Simulation summary

half-Heusler ScAuSn [F-43m] (-1.5% uniaxial strain along [001]) was studied in GGA-PBEsol, where its strain energy per atom equals 1.535 meV per atom and its uniaxial stress (tension positive) equals -1.491 GPa.